First-principles data

The Te(W)^{0} defect (site 3 of 4) in W4STe7 in #8 (24-atom host supercell, chemical potentials taken from the elemental phases) was studied in hybrid DFT (HSE06) (remark: doubtful: it includes the strain energy of another functional's geometry), where its E_form equals 3.55 eV. Within DFT (PBEsol), the V(Sc)^{0} defect in ScPd2Pb in #225 (32-atom host supercell, chemical potentials taken from the elemental phases) is found to have an E_form of 2.89 eV. Within PET-OMat-S (machine-learned potential), the V(Pt)^{0} defect in SrPtAuIn in #160 (32-atom host supercell, chemical potentials taken from the elemental phases) is found to have an E_form of 0.92 eV. A neutral Au vacancy (site 1 of 7) in Au12CuIn3 in Amm2 (32-atom cell, from the pure elements) was studied in vdW-DF3-opt1 (remark: doubtful: it includes the strain energy of another functional's geometry), where its E_form equals 0.65 eV. The V(In)^{0} defect (site 2 of 3) in Sc2In3Ga3N8 in #8 (32-atom host supercell, chemical potentials taken from the elemental phases) was studied in DFT (PBEsol), where its E_form equals 6.23 eV. Within MACE-MPA-0 (machine-learned potential), the V(Ca)^{0} defect in Ca2MgPt4Ge3 in #21 (30-atom host supercell, chemical potentials taken from the elemental phases) (remark: doubtful) is found to have an E_form of 3.00 eV. Within DFT (PBEsol), the V(Ca)^{0} defect in SrCaZn2As3 in #2 (28-atom host supercell, chemical potentials taken from the elemental phases) is found to have an E_form of 3.67 eV. Within r2SCAN+SOC, a neutral Al vacancy (site 2 of 2) in Ba2Al3 in P-1 (30-atom cell, Ba-rich) (remark: doubtful: it includes the strain energy of another functional's geometry) is found to have an E_form of 0.31 eV. The V(Ca)^{0} defect (site 1 of 2) in calcium difluoride (CaF2) in #189 (F-rich limit, 27-atom supercell) was studied in WC (remark: doubtful: it includes the strain energy of another functional's geometry), where its E_form equals 2.13 eV. Within PET-OMat-S+D3(BJ) (machine-learned potential), the Te(Hg)^{0} defect in HgZn4S2Te3 in #160 (40-atom host supercell, chemical potentials taken from the elemental phases) is found to have an E_form of 1.51 eV. Within rVV10, the Zr(Hf)^{0} defect (site 1 of 2) in Hf2ZrTaS8 in #10 (24-atom host supercell, chemical potentials taken from the elemental phases) is found to have an E_form of 0.00 eV. The V(Cu)^{0} defect (site 3 of 3) in PtCu5Zn6 in #71 (36-atom host supercell, chemical potentials taken from the elemental phases) was studied in PET-OMAD-S (machine-learned potential), where its E_form equals 0.72 eV. Within DFT (PBEsol), a neutral As interstitial in In2NAs in P1 (24-atom cell, from the pure elements) (remark: doubtful) is found to have an E_form of 1.91 eV. A neutral K vacancy in KCu2TaSe4 in Pm (32-atom cell, from the pure elements) was studied in DFT (r2SCAN), where its E_form equals 3.24 eV. The V(Zr)^{0} defect in Zr2Co6B in #225 (36-atom host supercell, chemical potentials taken from the elemental phases) was studied in hybrid DFT (HSE06) (remark: doubtful: it includes the strain energy of another functional's geometry), where its E_form equals 3.77 eV. The Al(Y)^{0} defect (17-fold site) in Y3Ru2Al9 in #71 (28-atom host supercell, chemical potentials taken from the elemental phases) was studied in hybrid DFT (HSE06) (remark: doubtful: it includes the strain energy of another functional's geometry), where its E_form equals 2.51 eV.